Calculated properties

Q: What does HSE06 hybrid DFT give for InGa3As2SbP [No. 6] (remark: doubtful: it includes the strain energy of another functional's geometry)?
A: The mixing energy relative to InGa3As2Sb2 and InGa3As2P2 in the Amm2 structure is 25.91 meV atom⁻¹.